Within HISS, monoclinic Mo<sub>6</sub>MnFeAl<sub>4</sub>C<sub>4</sub> in Cm is found to have a computed band gap of 0.0 eV.

cubic CaZn in Pm-3m was studied in PET-OMat-S (machine-learned potential), where its bulk modulus equals 30 GPa.

trigonal Co<sub>5</sub>Pd<sub>4</sub>Ni in P3m1 (+1% uniaxial strain along [1-100]) was studied in DFT-r2SCAN, where its density of states within about 0.2 eV of the Fermi level equals 0.848 states/eV per atom, its spin polarisation near the Fermi level equals -68.92 % and its largest spin moment on one atom equals 2.120 μB.

hexagonal aluminum diboride in P6/mmm (+3.6% shear strain between [11-20] and [1-100]) was studied in DFT-HSE06, where its density of states within about 0.2 eV of the Fermi level equals 0.107 states/eV per atom.

hexagonal SrAg<sub>2</sub>Al<sub>3</sub> in P6/mmm was studied in DFT-PBEsol, where its formation energy equals -0.3 eV/atom.

Np2Te5 in P42/nmc was studied in DFT-HSE06, where its net magnetic moment equals 1.0 μB/atom.

orthorhombic ordered Cd<sub>0.75</sub>Hg<sub>0.25</sub>Te in Fmm2 (+0.75% uniaxial strain along [110]) was studied in DFT-HSE06, where its computed band gap equals 1.1 eV. Measurements on Cd0.75Hg0.25Te (alloy, F-43m) find an optical gap of 1.03 eV (film, electrodeposited, annealed at 300 C, optical absorption).

Within DFT-r2SCAN, trigonal Na<sub>2</sub>MoF<sub>6</sub> in P-31m (+1.5% biaxial strain in the (10-10) plane) is found to have a volume of 13 Å³/atom.

Within r2SCAN+SOC, triclinic Ti<sub>2</sub>Co<sub>3</sub>NiSiGe<sub>3</sub> in P1 is found to have a density of states within about 0.2 eV of the Fermi level of 0.698 states/eV per atom.

orthorhombic AuLiS in Cmcm was studied in DFT-HSE06, where its computed band gap equals 2.3 eV.

monoclinic Pb<sub>3</sub>SnTe<sub>4</sub> in C2/m (-1% biaxial strain in the (001) plane) was studied in DFT-r2SCAN (remark: doubtful), where its mean electron effective mass equals 0.14 m_e.

Within HSEsol, tetragonal MnRh<sub>5</sub>Cu<sub>2</sub> in I4/mmm (+1.6% biaxial strain in the (100) plane) is found to have a net magnetic moment of 0.4 μB/atom.

Within r2SCAN+SOC, Y2FeC in Immm (spins ferromagnetic) is found to have a net magnetic moment of 0.4 μB/atom.

Within vdW-DF2, cubic CrCu<sub>7</sub> in Fm-3m is found to have a net magnetic moment of 0.5 μB/atom.

Pt5IrGe3 in Amm2 was studied in DFT-PBEsol, where its density of states within about 0.2 eV of the Fermi level equals 0.448 states/eV per atom.

Within MS0, rhombohedral In<sub>4</sub>Al<sub>3</sub>N<sub>2</sub>Sb<sub>5</sub> in R3m is found to have a computed band gap of 0.0 eV.

Within mBJ, Sr2AuAsO6 in C2/m (remark: doubtful) is found to have a hole mass (harmonic mean over directions) of 3.173 m_e.

tetragonal Ti<sub>3</sub>Fe<sub>2</sub>Ag in P4/mmm was studied in DFT-r2SCAN, where its bulk modulus equals 159 GPa.

orthorhombic Cs<sub>4</sub>Au<sub>2</sub>AsP in Amm2 (-1.6% uniaxial strain along [100]) was studied in PET-OMAD-S (machine-learned potential), where its energy relative to the unstrained cell equals 0.420 meV/atom and its uniaxial stress, positive in tension equals -0.242 GPa.

Within BEEF-vdW, hexagonal HfZrCu<sub>2</sub>Ga<sub>2</sub> in P-6m2 (+1% uniaxial strain along [0001], other dimensions held) is found to have a density of states within about 0.4 eV of the Fermi level of 0.688 states/eV per atom, an energy relative to the unstrained cell of 0.671 meV/atom and a uniaxial stress, positive in tension of 1.355 GPa.

Within DFT-r2SCAN, tetragonal YNb<sub>2</sub>Al<sub>4</sub> in I4/mmm is found to have a volume of 19 Å³/atom.

Ru2IrO6 in P-3m1 was studied in DFT-r2SCAN, where its density of states within about 0.2 eV of the Fermi level equals 0.345 states/eV per atom, its shear modulus (Hill average) equals 81.18 GPa, its Young's modulus (Hill average) equals 224.3 GPa, its elastic constant C11 equals 428.4 GPa, its elastic constant C12 equals 277.1 GPa and its elastic constant C13 equals 239.3 GPa.

Within DFT-HSE06, trigonal BaMg<sub>2</sub>AsBi in P3m1 is found to have an energy relative to the Cm order with 50% unlike pairs of 0.016 meV/atom.

tetragonal Sc<sub>2</sub>NiIn<sub>8</sub> in P4/mmm was studied in MACE-MPA-0 (machine-learned potential), where its formation energy equals -0.3 eV/atom.